First-principles data

TaN(100) (cubic, clean, distorted), B atom (in B2H6; bonded to 4 H, and to Ta of the surface) of reacted B2H6 (rearranged), coverage 0.65 per nm² | r2SCAN ΔSCF on r2SCAN+rVV10 geometries (remark: its lab check passed, but had no case like this; the thin slab distorts; the surface is metastable, as it has a lower form; the slab is probably too thin, so it may be 0.4 eV off; other products may be lower) | B 1s binding energy (referenced to the Fermi level, calibrated to one measured line): 189.62 eV
uncovered (110) face of tungsten, B atom (in BCl; bonded to Cl, and to 4 W of the surface) of reacted BCl3 (split into BCl (on W) and 2 × Cl (on W)), coverage 0.88 per nm² | r2SCAN ΔSCF on r2SCAN+rVV10 geometries (remark: its lab check passed, but had no case like this; other products may be lower) | B 1s binding energy (referenced to the Fermi level, calibrated to one measured line): 188.23 eV
hydroxyl-covered (0001) face of alpha-Al2O3 bearing 15.3 bridged OH groups per square nanometre, B atom (bonded to 3 F, and to O of the surface) of intact adsorbed BF3, coverage 0.73 per nm² | HSE06 ΔSCF on r2SCAN+rVV10 geometries (remark: its lab check passed, but had no case like this) | B 1s core-level binding energy (CLBE, from the surface's pre-adsorption vacuum level, aligned to one measured peak): 198.64 eV
clean (10-10)-oriented AlN surface, B atom (in BCl2; bonded to 2 Cl, and to N of the surface) of reacted BCl3 (split into BCl2 (on Al and N) and Cl (on Al)), coverage 1.08 per nm² | PBEsol ΔSCF on r2SCAN+rVV10 geometries (remark: its lab check passed, but had no case like this; other products may be lower; less sure, as electrons probably drifted into a level that the hole pulls down) | B 1s core-level binding energy (CLBE, from the surface's pre-adsorption vacuum level, aligned to one measured peak): 197.99 eV
gaseous trimethoxyborane (B(OMe)3), B atom (bonded to 3 O), isolated molecule | HSE06 ΔSCF on r2SCAN+rVV10 geometries | binding energy Eb of the boron 1s level with respect to the vacuum level on a scale anchored to one measured peak: 197.75 eV | ΔEB(B 1s) relative to B bound to 3 Cl in BCl3(g): -2.23 eV
Mo(110), with half a layer of O in threefold hollows (2×1), B atom (in BH2; bonded to 2 H, and to O of the surface) of reacted B2H6 (split into B2H5 (on Mo and O) and H (on Mo)), coverage 0.89 per nm² | RPBE ΔSCF on r2SCAN+rVV10 geometries (remark: its lab check passed, but had no case like this; other products may be lower) | B 1s binding energy (referenced to the Fermi level, calibrated to one measured line): 190.08 eV
TiN(111) with a mixed O/OH termination (O:OH = 2:1) filling all sites of the next N layer, B atom (bonded to 3 Cl, and to O of the surface) of intact adsorbed BCl3, coverage 1.08 per nm² | RPBE ΔSCF on r2SCAN+rVV10 geometries (remark: its lab check passed, but had no case like this; an idealized termination) | B 1s binding energy (referenced to the Fermi level, calibrated to one measured line): 193.15 eV
O(2×2)/Ru(0001) surface with hcp-site O at 1/4 ML coverage, B atom (bonded to 3 F, and to O of the surface) of intact adsorbed BF3, coverage 0.99 per nm² | RPBE ΔSCF on r2SCAN+rVV10 geometries (remark: its lab check passed, but had no case like this) | B 1s binding energy (referenced to the Fermi level, calibrated to one measured line): 193.34 eV
bare Ir(111), B atom (in B2H3; bonded to 2 H and B, and to 2 Ir of the surface; one of 2 alike) of reacted B2H6 (split into B2H3 (on Ir) and 3 × H (on Ir)), coverage 0.98 per nm² | RPBE ΔSCF on r2SCAN+rVV10 geometries (remark: its lab check passed, but had no case like this; other products may be lower) | B 1s binding energy (referenced to the Fermi level, calibrated to one measured line): 189.00 eV
(101) surface of α-cristobalite SiO2 bearing 2.4 trimethylsiloxy and 2.4 OH groups per square nanometer, B atom (bonded to 3 Cl, and to O of the surface) of intact adsorbed BCl3, coverage 0.61 per nm² | r2SCAN ΔSCF on r2SCAN+rVV10 geometries (remark: its lab check passed, but had no case like this; one of several forms of this termination; at best metastable, as a reacted form is lower) | B 1s core-level binding energy (CLBE, from the surface's pre-adsorption vacuum level, aligned to one measured peak): 198.36 eV
h-BN on monolayer MoS2, mean line of the regular B atoms inside the h-BN in a stack | r2SCAN ΔSCF on HSE06+D3(BJ) geometries (remark: one small model of the interface) | core-level B 1s binding energy (from the valence band maximum of monolayer MoS2, calibrated to one measured line): 189.01 eV
hydroxylated (-111) surface of monoclinic HfO2 with 2.3 terminal and 2.3 bridging OH groups per nm², B atom (in B2H6; bonded to 3 H, and to O of the surface) of reacted B2H6 (rearranged), coverage 0.76 per nm² | PBEsol ΔSCF on r2SCAN+rVV10 geometries (remark: its lab check passed, but had no case like this; other products may be lower) | B 1s core-level binding energy (CLBE, from the surface's pre-adsorption vacuum level, aligned to one measured peak): 195.70 eV
bare β-Si3N4(0001), B atom (in BCl2; bonded to 2 Cl, and to N of the surface) of reacted BCl3 (split into BCl2 (on N and Si) and Cl (on Si)), coverage 0.67 per nm² | HSE06 ΔSCF on r2SCAN+rVV10 geometries (remark: its lab check passed, but had no case like this; the surface is metastable, as it has a lower form; other products may be lower; less sure, as electrons probably drifted into a level that the hole pulls down) | B 1s core-level binding energy (CLBE, from the surface's pre-adsorption vacuum level, aligned to one measured peak): 198.82 eV
bare Cu(111), B atom (bonded to 3 H, and to 3 Cu of the surface) of intact adsorbed BH3, coverage 1.14 per nm² | PBEsol ΔSCF on r2SCAN+rVV10 geometries (remark: its lab check passed, but had no case like this) | B 1s binding energy (referenced to the Fermi level, calibrated to one measured line): 188.11 eV
Si(100)-p(2×2) (clean, buckled dimers), B atom (in BF2; bonded to 2 F, and to Si of the surface) of reacted BF3 (split into BF2 (on Si) and F (on Si)), coverage 0.85 per nm² | HSE06 ΔSCF on r2SCAN+rVV10 geometries (remark: its lab check passed, but had no case like this; other products may be lower; less sure, as electrons probably drifted into a level that the hole pulls down) | B 1s core-level binding energy (CLBE, from the surface's pre-adsorption vacuum level, aligned to one measured peak): 197.43 eV
gaseous borane (BH3), B atom (bonded to 3 H), isolated molecule | r2SCAN ΔSCF on r2SCAN+rVV10 geometries | binding energy Eb of the boron 1s level with respect to the vacuum level on a scale anchored to one measured peak: 197.84 eV | ΔEB(B 1s) relative to B bound to 3 Cl in BCl3(g): -2.14 eV | initial-state contribution to the B 1s core-level shift relative to B bonded to 3 Cl in gas-phase BCl3: -3.79 eV | screening contribution to the B 1s binding energy shift with respect to B bound to 3 Cl atoms in gaseous BCl3: 1.65 eV